Q: What does DFT-r2SCAN give for a Zn atom (bonded to 4 O; 3.42 Å from the defect) at an O vacancy holding one H (charge -1; as H on metal; the missing O was bonded to 2 In, 1 Ga and 1 Zn; nearest metals In at 1.7 Å, Ga at 2.0 Å, In at 2.4 Å, Zn at 2.7 Å and Zn at 3.4 Å) in low-density amorphous InGaZnO4 (4.75 g/cm³) (remark: not checked against measurements; a learned potential made the glass; it may ionize in a larger cell; metals trap two of the electrons, and in HSE06 such forms are almost never as stable as charge +1; without the cell's charged background, about 0.2 eV higher per unit of positive charge; with the core hole its sign may differ)?
A: The initial-state Zn 1s binding-energy shift (relative to its element's mean in the defect-free film) is 0.35 eV and the initial-state Zn 1s binding-energy shift (relative to the same atom without the defect) is -0.06 eV.

Task: estimate the DFT-r2SCAN result for a Zn atom (bonded to 4 O; 2.88 Å from the defect) at an O vacancy (charge +2; the missing O was bonded to 2 In and 2 Zn; nearest metals Zn at 1.7 Å, In at 2.2 Å, In at 2.3 Å, Zn at 2.9 Å and Zn at 3.2 Å) in amorphous indium zinc oxide with an atomic In:Zn ratio of 1:2 (remark: not checked against measurements; a learned potential made the glass; without the cell's charged background, about 0.2 eV higher per unit of positive charge; with the core hole its sign may differ).
Answer: initial-state Zn 1s binding-energy shift (relative to its element's mean in the defect-free film) 0.36 eV and initial-state Zn 1s binding-energy shift (relative to the same atom without the defect) 0.06 eV

Task: estimate the DFT-r2SCAN result for a Zn atom (bonded to 4 O; 2.36 Å from the defect) at interstitial H (charge +1; as a hydroxyl; nearest metals Zn at 2.4 Å, Zn at 2.5 Å, In at 2.5 Å, Ga at 2.7 Å and In at 2.7 Å) in amorphous phase of In-Ga-Zn-O with 2:1:3 cation stoichiometry (remark: not checked against measurements; a learned potential made the glass; includes a lasting rearrangement of the glass; without the cell's charged background, about 0.2 eV higher per unit of positive charge; with the core hole its sign may differ).
Answer: initial-state Zn 1s binding-energy shift (relative to its element's mean in the defect-free film) 0.36 eV and initial-state Zn 1s binding-energy shift (relative to the same atom without the defect) 0.10 eV

Task: estimate the DFT-r2SCAN result for a Zn atom (bonded to 4 O; 1.85 Å from the defect) at an O vacancy (charge +2; the missing O was bonded to 4 Zn; nearest metals Zn at 1.9 Å, Zn at 1.9 Å, Zn at 2.1 Å, Zn at 2.3 Å and Zn at 3.4 Å) in amorphous indium zinc oxide with an atomic In:Zn ratio of 1:5 (remark: not checked against measurements; a learned potential made the glass; includes a lasting rearrangement of the glass; without the cell's charged background, about 0.2 eV higher per unit of positive charge; with the core hole its sign may differ).
Answer: initial-state Zn 1s binding-energy shift (relative to its element's mean in the defect-free film) 0.45 eV and initial-state Zn 1s binding-energy shift (relative to the same atom without the defect) 0.53 eV

Q: What does DFT-r2SCAN give for a Zn atom (with a share of the trapped electrons; neighbours O at 2.01, 2.16 and 2.20 Å; nearest metal Zn at 2.39 Å; 2.74 Å from the defect) at interstitial H (charge -1; as a hydroxyl; nearest metals Zn at 2.3 Å, Zn at 2.5 Å, Ga at 2.6 Å, Ga at 2.6 Å and Zn at 2.7 Å) in amorphous phase of In-Ga-Zn-O with 1:3:6 cation stoichiometry (remark: not checked against measurements; a learned potential made the glass; it may ionize in a larger cell; metals trap two of the electrons, and in HSE06 such forms are almost never as stable as charge +1; without the cell's charged background, about 0.2 eV higher per unit of positive charge; with the core hole its sign may differ)?
A: The initial-state Zn 1s binding-energy shift (relative to its element's mean in the defect-free film) is 0.56 eV and the initial-state Zn 1s binding-energy shift (relative to the same atom without the defect) is 0.27 eV.

Task: estimate the DFT-r2SCAN result for a Zn atom (bonded to 4 O; 3.17 Å from the defect) at an O vacancy (charge +2; the missing O was bonded to 2 In and 2 Zn; nearest metals Zn at 2.1 Å, In at 2.2 Å, In at 2.3 Å, Zn at 2.4 Å and Zn at 3.2 Å) in amorphous In-Ga-Zn oxide (In:Ga:Zn = 5:1:6) (remark: not checked against measurements; a learned potential made the glass; without the cell's charged background, about 0.2 eV higher per unit of positive charge; with the core hole its sign may differ).
Answer: initial-state Zn 1s binding-energy shift (relative to its element's mean in the defect-free film) 0.36 eV and initial-state Zn 1s binding-energy shift (relative to the same atom without the defect) 0.23 eV

Task: estimate the DFT-r2SCAN result for a Zn atom (bonded to 4 O; 3.89 Å from the defect) at an O vacancy (charge 0; the missing O was bonded to 2 Ga and 2 Zn; nearest metals Zn at 1.6 Å, Zn at 1.6 Å, Ga at 1.9 Å, Ga at 2.5 Å and Ga at 3.5 Å) in amorphous gallium zinc oxide with an atomic Ga:Zn ratio of 2:1 (remark: not checked against measurements; a learned potential made the glass; with the core hole its sign may differ).
Answer: initial-state Zn 1s binding-energy shift (relative to its element's mean in the defect-free film) 0.06 eV and initial-state Zn 1s binding-energy shift (relative to the same atom without the defect) 0.03 eV

Task: estimate the DFT-r2SCAN result for a Zn atom (with a share of the trapped electrons; neighbours O at 1.98, 2.12 and 2.34 Å; nearest metal Zn at 2.40 Å; 3.78 Å from the defect) at interstitial H (charge -1; as a hydroxyl; nearest metals Ga at 2.4 Å, Ga at 2.5 Å, Zn at 2.8 Å, Ga at 2.8 Å and Zn at 3.3 Å) in amorphous gallium zinc oxide with an atomic Ga:Zn ratio of 1:2 (remark: not checked against measurements; a learned potential made the glass; it may ionize in a larger cell; metals trap two of the electrons, and in HSE06 such forms are almost never as stable as charge +1; includes a lasting rearrangement of the glass; without the cell's charged background, about 0.2 eV higher per unit of positive charge; with the core hole its sign may differ).
Answer: initial-state Zn 1s binding-energy shift (relative to its element's mean in the defect-free film) 0.42 eV and initial-state Zn 1s binding-energy shift (relative to the same atom without the defect) 0.46 eV